Computed values

[vdW-DF-C09] Heusler Ag2InLa, biaxially strained by +3% in the (110) plane: density of states within about 0.2 eV of the Fermi level = 0.414 states/eV per atom, mean Fermi velocity = 5.681 10⁵ m/s, energy relative to the unstrained cell = 14.32 meV/atom, mean in-plane stress, positive in tension = 3.029 GPa